First-principles data

Q: What does PBE give for orthorhombic ordered Si0.5Ge0.5 (100) [Pmma] (9.9 Å thick hydrogen-passivated film)?
A: The theoretical E_g^dir is 1.154 eV.

Task: estimate the HSE06 result for orthorhombic In2AlAs2Sb (010) [Imm2] (film thickness 6.5 Å).
Answer: theoretical E_g^dir 1.206 eV